Within r2SCAN+SOC, rhombohedral In3Al2Sb3As2 in R3m, rhombohedral (under 1.5 GPa pressure) is found to have a density of states within about 0.2 eV of the Fermi level of 0.015 states/eV per atom.
Within PBEsol, orthorhombic Ca3PdAs4 in Immm, orthorhombic (remark: doubtful) is found to have a density of states within about 0.2 eV of the Fermi level of 0.273 states/eV per atom.